{"formula": "amorphous Si3N4 with surface densities of 4.3 NH2 and 4.3 NH per nm²", "case": "reaction N-H* + Hf(NMe2)4 → N-Hf(NMe2)3* + HNMe2 (Hf(NMe2)4 = tetrakis(dimethylamido)hafnium) at a full inhibitor layer of acetylacetone (enol) (bound by Hacac + NH2* → C5H7O2* + NH3; 3.4 per nm²), less one molecule per cell,, 1.16 nm² cell", "xc": "r²SCAN+rVV10", "remark": "one patch of a glass that a learned potential made; the slab has a lower form", "transition-state Bader charge of the reacting Hf atom [e]": 2.42}
{"formula": "HfO2(001) (monoclinic phase, bare surface)", "case": "etch step CH2F2(g) → CH2F (on 1 Hf and 1 O) + F (on 2 Hf) (CH2F2 breaking its C-F bond), 1.06 nm² cell", "xc": "r²SCAN+rVV10", "remark": "the surface is metastable, as it has a lower form", "transition-state Bader charge of the reacting Hf atom [e]": 2.72, "transition-state Bader charge of the reacting O atom [e]": -1.28, "transition-state Bader charge of the reacting C atom [e]": 0.83, "transition-state Bader charge of the reacting F atom [e]": -0.74}
{"formula": "low-cristobalite SiO2(101) carrying 4.9 single silanol (≡Si–OH) sites per nm²", "case": "etch step (*O)3HfF + H2O(g) → (*O)2HfF(OH)···*OH (H2O adding across the Hf-O back bond; Hf in place of the reacting Si atom), 1.63 nm² cell", "xc": "r²SCAN+rVV10", "remark": "charges from the smooth valence density", "transition-state Bader charge q of the reacting hafnium atom [e]": 2.67, "transition-state Bader charge q of the reacting hydrogen atom [e]": 0.67}